Simulation summary

| Crystal | Symmetry | System | Functional | Result |
|---|---|---|---|---|
| SrMg4Sc | F-43m | - | BEEF-vdW | isotropic Poisson ratio (VRH) 0.262; longitudinal wave speed cL in a polycrystal 5.011 km/s; polycrystalline transverse sound velocity 2.844 km/s; θD from the mean sound velocity 313.6 K |
| ordered Sn0.5Ge0.5 | P3m1 | - | GFN1-xTB (tight binding) | lowest zone-center optical phonon frequency (negative if imaginary) 28.30 cm^-1 |
| SnTe | Pnma | at a pressure of 1 GPa | rVV10 | lowest zone-center optical phonon frequency (negative if imaginary) 16.95 cm^-1 |
| Ba2ScO3 | Immm | -0.75% uniaxial strain along [001] | r2SCAN meta-GGA | lowest zone-center optical phonon frequency (negative if imaginary) 85.55 cm^-1 |